compound, symmetry, method, transmittance of daylight through a film 200 nm thick [%]
AlReO4 (aluminum rhenium oxide), C2/m, DFT (r2SCAN), 43